Calculated properties

compound & space group & theory & remark & formation energy from the elements [eV atom⁻¹] & experiment \\
\hline
ScGe2NbO8 & I-4 & LDA & doubtful: it includes the strain energy of another functional's geometry & -2.70 & - \\
GaAsO4 & I-4 & r²SCAN & - & -1.65 & GaAsO4 (P3121): formation enthalpy -240.6 kcal/mol, or -1.739 eV/atom (298 K) \\
TiNb2MoN4 & P3m1 & HSE06 & - & -1.04 & - \\
InAl3P2Bi2 & Cmm2 & PBEsol & - & -0.10 & - \\
NbMoGe4 & C2/m & r2SCAN+SOC & - & -0.17 & - \\
Cd3Ag3Al2 & P-62m & BEEF-vdW & doubtful: it includes the strain energy of another functional's geometry & 0.12 & - \\
TaTiN & P-3m1 & HSE06 & doubtful: it includes the strain energy of another functional's geometry & -1.21 & - \\
Ta5NbCN2 & P3m1 & PBEsol & - & -0.86 & - \\
MgCu2Se2 & P-3m1 & PBEsol & - & -0.50 & - \\
FeGeF6 & R-3 & r2SCAN+rVV10 & - & -2.57 & - \\
H2AlI5 & P1 & SG4 & doubtful: it includes the strain energy of another functional's geometry & -0.40 & - \\
Ca2Cu3Sb & R-3m & MACE-MPA-0 (machine-learned potential) & doubtful: it relaxed to a cell whose proportions differ from the given one's by over 8% & -0.25 & - \\
AgSnBi & F-43m & RPA@r2SCAN & doubtful: it includes the strain energy of another functional's geometry & 0.12 & - \\
In4AlN2P3 & R3m & LDA & - & -0.21 & - \\
ordered CuGa0.5Al0.5O2 & P-6m2 & vdW-DF-cx & - & -1.84 & - \\
KRbNaInF6 & F-43m & PBEsol & - & -2.73 & - \\